Q: What does DFT (r2SCAN) give for SnPd7P2Te2 (space group I4/mmm, no. 139)?
A: The electric field gradient Vzz at Sn is 5.19 ×10²¹ V/m², the EFG asymmetry parameter η at the Sn site is 0.00, the electric field gradient Vzz at P is -3.62 ×10²¹ V/m², the EFG asymmetry parameter η at the P site is 0.00, the electric field gradient Vzz at Te is -16.9 ×10²¹ V/m² and the EFG asymmetry parameter η at the Te site is 0.00.

Q: What does DFT (r2SCAN) give for In4Mg2Sr (space group I4/mmm, no. 139)?
A: The electric field gradient Vzz at Sr is 1.95 ×10²¹ V/m², the EFG asymmetry parameter η at the Sr site is 0.00, the magnitude of e²qQ/h at the Sr site is 14.4 MHz, the highest Sr NQR frequency is 2.39 MHz, the electric field gradient Vzz at Mg is -1.02 ×10²¹ V/m² and the EFG asymmetry parameter η at the Mg site is 0.00.

Task: estimate the DFT (r2SCAN) result for CsRb2AgF4 (space group Cmcm).
Answer: electric field gradient Vzz at Cs -2.82 ×10²¹ V/m², EFG asymmetry parameter η at the Cs site 0.35, magnitude of e²qQ/h at the Cs site 0.234 MHz, highest Cs NQR frequency 0.050 MHz, electric field gradient Vzz at Rb 1.82 ×10²¹ V/m² and EFG asymmetry parameter η at the Rb site 0.46

Q: What does r²SCAN+U+rVV10 give for Mn3KCs4Br12 (space group Im-3m, no. 229)?
A: The electric field gradient Vzz at Cs is 1.45 ×10²¹ V/m², the EFG asymmetry parameter η at the Cs site is 0.00, the magnitude of e²qQ/h at the Cs site is 0.120 MHz, the highest Cs NQR frequency is 0.026 MHz, the electric field gradient Vzz at K is 0.00 ×10²¹ V/m² and the electric field gradient Vzz at Mn is -4.84 ×10²¹ V/m².

Q: What does DFT (r2SCAN) give for Li3Mg2US6 (space group C2/m)?
A: The electric field gradient Vzz at Mg is 0.081 ×10²¹ V/m², the EFG asymmetry parameter η at the Mg site is 0.46, the magnitude of e²qQ/h at the Mg site is 0.390 MHz and the highest Mg NQR frequency is 0.113 MHz.

Q: What does DFT (r2SCAN) give for GaCu2SrS4 (space group I-42m, no. 121)?
A: The electric field gradient Vzz at S is -9.82 ×10²¹ V/m², the EFG asymmetry parameter η at the S site is 0.01, the magnitude of e²qQ/h at the S site is 16.5 MHz and the highest S NQR frequency is 8.24 MHz.

Q: What does DFT (r2SCAN) give for TiHf3Sc4N8 (space group R-3m, no. 166)?
A: The electric field gradient Vzz at Hf is 0.61 ×10²¹ V/m², the EFG asymmetry parameter η at the Hf site is 0.25, the magnitude of e²qQ/h at the Hf site is 49.9 MHz, the highest Hf NQR frequency is 10.6 MHz, the electric field gradient Vzz at Ti is -0.35 ×10²¹ V/m² and the EFG asymmetry parameter η at the Ti site is 0.00.

Task: estimate the r²SCAN+rVV10 result for Bi4Ru (space group P4/nbm, no. 125).
Answer: electric field gradient Vzz at Ru -2.48 ×10²¹ V/m², EFG asymmetry parameter η at the Ru site 0.00, magnitude of e²qQ/h at the Ru site 27.5 MHz, highest Ru NQR frequency 8.26 MHz, electric field gradient Vzz at Bi -28.2 ×10²¹ V/m² and EFG asymmetry parameter η at the Bi site 0.54

Q: What does r²SCAN+U give for γ-FeNaO2?
A: The electric field gradient Vzz at Na is -1.25 ×10²¹ V/m², the EFG asymmetry parameter η at the Na site is 0.91, the magnitude of e²qQ/h at the Na site is 3.15 MHz, the highest Na NQR frequency is 1.78 MHz, the electric field gradient Vzz at Fe is 1.85 ×10²¹ V/m² and the EFG asymmetry parameter η at the Fe site is 0.25.

Q: What does r²SCAN+rVV10 give for Ba3GeAs (space group P21/m, no. 11)?
A: The electric field gradient Vzz at Ge is -15.5 ×10²¹ V/m², the EFG asymmetry parameter η at the Ge site is 0.75, the magnitude of e²qQ/h at the Ge site is 73.3 MHz, the highest Ge NQR frequency is 11.6 MHz, the electric field gradient Vzz at As is 0.81 ×10²¹ V/m² and the EFG asymmetry parameter η at the As site is 0.87.

Q: What does DFT (r2SCAN) give for IrPdNa2F8 (space group P-1, no. 2)?
A: The electric field gradient Vzz at Na is -0.63 ×10²¹ V/m², the EFG asymmetry parameter η at the Na site is 0.88, the magnitude of e²qQ/h at the Na site is 1.58 MHz and the highest Na NQR frequency is 0.885 MHz.

Task: estimate the DFT (r2SCAN) result for Sn4FeMn (space group I4/mcm, no. 140).
Answer: electric field gradient Vzz at Sn -10.5 ×10²¹ V/m² and EFG asymmetry parameter η at the Sn site 0.39